Calculations on AgInO (P4/mmm) with SevenNet-0 (machine-learned potential) (remark: doubtful: it relaxed to a cell whose proportions differ from the given one's by over 8%; without LO-TO splitting) yield a maximum zone-center phonon frequency (no LO-TO splitting) of 242 cm^-1.
With RPBE, we obtain for zinc blende AlP (-4.5% uniaxial strain along [110]) (remark: without LO-TO splitting) a maximum zone-center phonon frequency (no LO-TO splitting) of 436 cm^-1. In experiments on unstrained AlP (zincblende, F-43m), the zone-centre TO phonon is 54.5 meV, or 440 cm⁻¹.